{"compound": "B33 NiTi", "system": "-1.5% (001) biaxial strain", "method": "HSE", "lowest Γ-point phonon frequency excluding acoustic modes (imaginary reported as negative) [cm^-1]": 168.7}
{"compound": "rhombohedral Mg3Zn2O5", "space_group": "R-3m, no. 166", "method": "GGA-PBEsol", "lowest Γ-point phonon frequency excluding acoustic modes (imaginary reported as negative) [cm^-1]": 91.58, "mean clamped-ion dielectric constant": 3.841, "orientation-averaged phonon thermal conductivity at room temperature [W/(m·K)]": 9.474, "κL (⊥ c, 300 K) [W/(m·K)]": 11.08, "c-axis phonon thermal conductivity κph at room temperature [W/(m·K)]": 6.254, "directionally averaged lattice thermal conductivity at room temperature without isotope scattering [W/(m·K)]": 9.721}
{"compound": "rhombohedral In4AlSb5", "space_group": "R3m, no. 160", "method": "GGA-PBEsol", "lowest Γ-point phonon frequency excluding acoustic modes (imaginary reported as negative) [cm^-1]": 25.24}
{"compound": "orthorhombic SrHfO3", "space_group": "Imma, no. 74", "method": "PET-OMat-S (machine-learned potential)", "lowest Γ-point phonon frequency excluding acoustic modes (imaginary reported as negative) [cm^-1]": 58.94}
{"compound": "orthorhombic Ag2CdGeS2Se2", "space_group": "Fmm2, no. 42", "method": "GGA-PBEsol", "lowest Γ-point phonon frequency excluding acoustic modes (imaginary reported as negative) [cm^-1]": 27.73}
{"compound": "rhombohedral MgCd3SSe3", "space_group": "R3m, no. 160", "method": "HSE", "lowest Γ-point phonon frequency excluding acoustic modes (imaginary reported as negative) [cm^-1]": 31.06}
{"compound": "tetragonal HgSc2Se4", "space_group": "P-42m, no. 111", "method": "GGA-PBEsol", "lowest Γ-point phonon frequency excluding acoustic modes (imaginary reported as negative) [cm^-1]": 21.26}
{"compound": "monoclinic Sn5GeSi3C3", "space_group": "Cm, no. 8", "system": "-1% (010) biaxial strain", "method": "r²SCAN", "lowest Γ-point phonon frequency excluding acoustic modes (imaginary reported as negative) [cm^-1]": 70.95}
{"compound": "rhombohedral RbLaAu2Br6", "space_group": "R3, no. 146", "method": "GGA-PBEsol", "lowest Γ-point phonon frequency excluding acoustic modes (imaginary reported as negative) [cm^-1]": -64.85}
{"compound": "tetragonal CdSiN2", "space_group": "I-42d, no. 122", "system": "-1.2% (001) biaxial strain", "method": "LDA", "lowest Γ-point phonon frequency excluding acoustic modes (imaginary reported as negative) [cm^-1]": 129.2, "mean clamped-ion dielectric constant": 5.679, "isotropically averaged refractive index n(λ → ∞)": 2.383, "birefringence Δn (ne − no)": -0.071}
{"compound": "MgYAu2Cd2", "space_group": "P-3m1", "system": "+0.5% biaxial strain in the (0001) plane", "method": "HSE", "lowest Γ-point phonon frequency excluding acoustic modes (imaginary reported as negative) [cm^-1]": 48.88}
{"compound": "tetragonal Ta3W2Nb", "space_group": "P4/mmm, no. 123", "method": "PET-OMat-S (machine-learned potential)", "lowest Γ-point phonon frequency excluding acoustic modes (imaginary reported as negative) [cm^-1]": 63.59}
{"compound": "trigonal Sn3S2Se4", "space_group": "P3m1, no. 156", "method": "rVV10", "lowest Γ-point phonon frequency excluding acoustic modes (imaginary reported as negative) [cm^-1]": 21.42}
{"compound": "Lu2N", "space_group": "I41/amd", "method": "PET-OMat-S (machine-learned potential)", "lowest Γ-point phonon frequency excluding acoustic modes (imaginary reported as negative) [cm^-1]": 86.46}
{"compound": "tetragonal La4Pd3O8", "space_group": "I4/mmm, no. 139", "system": "+1.6% (001) biaxial strain", "method": "MACE-MPA-0 (machine-learned potential)", "lowest Γ-point phonon frequency excluding acoustic modes (imaginary reported as negative) [cm^-1]": -49.23}
{"compound": "Cu3AlS4", "space_group": "I-42m", "method": "HSE", "lowest Γ-point phonon frequency excluding acoustic modes (imaginary reported as negative) [cm^-1]": 92.16}
{"compound": "trigonal InAl3Bi4", "space_group": "P3m1, no. 156", "system": "fixed InAl3Sb4 cell", "method": "r²SCAN", "lowest Γ-point phonon frequency excluding acoustic modes (imaginary reported as negative) [cm^-1]": 14.81}
{"compound": "TeSe2", "space_group": "C2/m", "system": "+2% uniaxial strain along [001]", "method": "optB88-vdW", "lowest Γ-point phonon frequency excluding acoustic modes (imaginary reported as negative) [cm^-1]": -68.63}
{"compound": "chalcopyrite AgAlSe2", "space_group": "I-42d", "system": "at 2 GPa", "method": "r²SCAN", "lowest Γ-point phonon frequency excluding acoustic modes (imaginary reported as negative) [cm^-1]": 19.84, "mean clamped-ion dielectric constant": 6.134, "isotropically averaged refractive index n(λ → ∞)": 2.477, "experimental value": "AgAlSe2 (chalcopyrite, I-42d) at ambient pressure: refractive index = 2.47"}
{"compound": "rhombohedral ZrTe2", "space_group": "R-3m, no. 166", "system": "+2.4% strain along the [11-20] axis, no transverse cell relaxation", "method": "r2SCAN+D3(BJ)", "lowest Γ-point phonon frequency excluding acoustic modes (imaginary reported as negative) [cm^-1]": 101.7}
{"compound": "MgPb2Ge2S5", "space_group": "R3m", "method": "r²SCAN", "lowest Γ-point phonon frequency excluding acoustic modes (imaginary reported as negative) [cm^-1]": -84.40}
{"compound": "rhombohedral PdRuF6", "space_group": "R-3, no. 148", "system": "+1% (0001) biaxial strain", "method": "GGA-PBEsol", "lowest Γ-point phonon frequency excluding acoustic modes (imaginary reported as negative) [cm^-1]": 130.2}
{"compound": "tetragonal MgGa2GeN4", "space_group": "I-42m, no. 121", "system": "-1% [001] uniaxial strain", "method": "BEEF-vdW", "lowest Γ-point phonon frequency excluding acoustic modes (imaginary reported as negative) [cm^-1]": 193.6}
{"compound": "tetragonal In4AlP4As", "space_group": "I-4m2, no. 119", "method": "GFN1-xTB (tight binding)", "lowest Γ-point phonon frequency excluding acoustic modes (imaginary reported as negative) [cm^-1]": 33.25}
{"compound": "orthorhombic Mg6La4CuAg", "space_group": "Fmm2, no. 42", "method": "r²SCAN", "lowest Γ-point phonon frequency excluding acoustic modes (imaginary reported as negative) [cm^-1]": 18.35}
{"compound": "PbVO2H", "space_group": "P4/mmm", "method": "r²SCAN", "remark": "not the ground state", "lowest Γ-point phonon frequency excluding acoustic modes (imaginary reported as negative) [cm^-1]": -125.1}
{"compound": "orthorhombic K2AuBr2Cl2", "space_group": "Cmmm, no. 65", "system": "-0.5% (001) biaxial strain", "method": "PET-OMAD-S (machine-learned potential)", "lowest Γ-point phonon frequency excluding acoustic modes (imaginary reported as negative) [cm^-1]": 48.20}
{"compound": "CdIn2GeAs4", "space_group": "I-42m", "method": "r²SCAN", "lowest Γ-point phonon frequency excluding acoustic modes (imaginary reported as negative) [cm^-1]": 50.21, "orientation-averaged phonon thermal conductivity at room temperature [W/(m·K)]": 10.17, "κL (⊥ c, 300 K) [W/(m·K)]": 10.29, "c-axis phonon thermal conductivity κph at room temperature [W/(m·K)]": 9.929, "directionally averaged lattice thermal conductivity at room temperature without isotope scattering [W/(m·K)]": 10.27}
{"compound": "hexagonal B2Cl3I3", "space_group": "P-6, no. 174", "system": "under 1.5 GPa pressure", "method": "HSE06+D3", "lowest Γ-point phonon frequency excluding acoustic modes (imaginary reported as negative) [cm^-1]": 36.14}
{"compound": "YWN3", "space_group": "Pm", "method": "GGA-PBEsol", "lowest Γ-point phonon frequency excluding acoustic modes (imaginary reported as negative) [cm^-1]": 143.6}
{"compound": "Sr2Cu2CdO2Se2", "space_group": "I4/mmm", "system": "on the lattice of Sr2Cu2ZnO2Se2", "method": "r²SCAN", "lowest Γ-point phonon frequency excluding acoustic modes (imaginary reported as negative) [cm^-1]": -202.4}
{"compound": "rhombohedral CuAlF6", "space_group": "R-3, no. 148", "method": "r²SCAN", "lowest Γ-point phonon frequency excluding acoustic modes (imaginary reported as negative) [cm^-1]": 162.4}